First-principles data

We ran PET-OMAD-S (machine-learned potential) on CuGeSbTe [#160] (+2.4% [0001]/[11-20] shear strain) (remark: without LO-TO splitting) and found that its highest optical phonon frequency at Γ is 231 cm-1. When ScZrCo4 [#216] is calculated with r2SCAN, the mass per unit volume is 7.835 g/cc, the mean NN distance is 2.539 Å, the cell parameter a is 6.806 Å and the mean bond length between the Zr site and its 16 nearest neighbours is 2.854 Å.